[r2SCAN+rVV10 with HSE06 band edges] P21/m ZrTe3(001)/R-3m RbPrSe2(10-14) interface (remark: this method failed a lab check: a barrier's change between two metals on one substrate; 4f levels left out): electron barrier = 2.25 eV, hole barrier = 0.269 eV